U2Mn3Si5 (P4/mnc): theory against experiment

### Density
| source | value | notes |
|---|---|---|
| DFT (r2SCAN) | 8.4 g/cm³ | calculated |
| expt. | 8.45 g/cm³ | tetragonal, directly measured, not X-ray |